Simulation summary

## trigonal C1 Nb1 Pb1 Sn1 in #156
GGA-PBE results
remark: doubtful
average v_F: 4.234 10⁵ m/s